Calculated properties

## platinum(II) iodide (PtI2) (space group Pnnm), temperature: 900, bands: hse06, carriers: electrons, doping: 19
AMSET without the carriers' screening of phonons (r²SCAN's bands fitted to HSE06's, with spin-orbit coupling) results
electron POP scattering rate at 900 K (undoped crystal): 167.8 per ps
AMSET-predicted Seebeck coefficient α at 900 K for 10¹⁹ cm⁻³ electron doping: -631 μV/K